At the HSE06-D3(BJ) on r2SCAN+rVV10 geometries level, a bilayer of MoSSe (S-Mo-Se from the bottom) on WSe2 in AbA AbA stacking (sites lettered from the bottom, anions in capitals, strained to a common lattice) (remark: not checked against measurements; sensitive to the layer spacing, which this method didn't relax) shows an energy measured from that of the AbA BcB registry of 140.50 meV per unit cell.